Q: What does PBEsol on HSE06 geometries give for the Ba_Hf-S_O associate in monoclinic HfO2 (P21/c) (charge -1, spin 1/2, on the O site with 3 Hf at a mean 2.08 Å, about C1 symmetry, nucleus: Hf with 7 O at 2.05 to 2.29 Å, 3.39 Å from the atom with the most spin) (remark: this charge is never the stable one; the isotropic part lacks core polarization)?
A: The isotropic ¹⁷⁷Hf hyperfine coupling a is -7.99 MHz and the axial ¹⁷⁷Hf hyperfine coupling b (A∥ = a + 2b) is -0.28 MHz.

Task: estimate the r²SCAN on HSE06 geometries result for the N_O-N_O associate in HfZrO4 (Pc) (polar orthorhombic phase, Hf and Zr in alternate (001) planes, charge +1, spin 1/2, on the O site with 1 Hf and 2 Zr at a mean 2.11 Å and the O site with 1 Hf and 2 Zr at a mean 2.11 Å, about C1 symmetry, nucleus: Hf with 6 O at 2.04 to 2.25 Å and 1 N at 2.34 Å, 3.18 Å from the atom with the most spin) (remark: the isotropic part lacks core polarization).
Answer: isotropic ¹⁷⁷Hf hyperfine coupling a 80.0 MHz and axial ¹⁷⁷Hf hyperfine coupling b (A∥ = a + 2b) 5.29 MHz

Task: estimate the PBEsol on HSE06 geometries result for Al on Si's site next to Si on Hf's site in HfSiO4 (I41/amd) (charge -2, spin 1/2, about C1 symmetry, nucleus: Hf with 8 O at 2.07 to 2.25 Å, 3.15 Å from the atom with the most spin) (remark: the isotropic part lacks core polarization).
Answer: isotropic ¹⁷⁷Hf hyperfine coupling a 6.18 MHz and axial ¹⁷⁷Hf hyperfine coupling b (A∥ = a + 2b) 0.32 MHz